Simulation summary

Calculations on NaSnP (P63mc) with AM05 yield an average volume per atom of 25.4 A^3/atom. Calculations on Sc$_{2}$InN$_{3}$ (No. 139) with LDA yield an average volume per atom of 11.4 A^3/atom.